First-principles data

monoclinic InAl2Sb3 [Cc, monoclinic] / GW (G₀W₀@r²SCAN) / calculated electronic band gap 1.8 eV
orthorhombic MnNiAs [Pnma, orthorhombic] / r2SCAN / electric field gradient V_zz at Mn -1.74 ×10²¹ V/m² / (V_xx − V_yy)/V_zz at the Mn site 0.34 / Mn NQCC (absolute value) 13.9 MHz / highest Mn NQR frequency 4.07 MHz / electric field gradient V_zz at Ni 1.36 ×10²¹ V/m² / (V_xx − V_yy)/V_zz at the Ni site 0.08
cubic NbNiRuZn [F-43m, cubic] / r2SCAN / perceptual lightness L* 79 / CIE a* 0.00 / colour coordinate b* 0.00 / CIELAB chroma 1
C9H9NO3 [P-1] / r²SCAN+rVV10 / hole effective mass m_h* at 10° to the [011] axis 2.6 m0 / m_h* (10° from a*) 6.2 m0 / hole effective mass m_h* at 7° to the [01−1] axis 22 m0